Computed values

Crystal & Space group & Case & Theory & Remark & Result \\
\hline
TiAlC2 & P4/mmm & - & DFT (LDA) & - & volume 10 A^3/atom \\
rock-salt cesium fluoride & Fm-3m & under uniaxial strain of +0.8% in the [001] direction & rSCAN & - & electron effective mass 0.42 m₀ \\
Al3BSb4 & Amm2 & - & SevenNet-0 (machine-learned potential) & - & volume 27 A^3/atom \\
ordered Cd0.8Zn0.2S0.6Se0.4 & Imm2 & - & WC & doubtful: it includes the strain energy of another functional's geometry & formation energy from the elements -0.6 eV/atom \\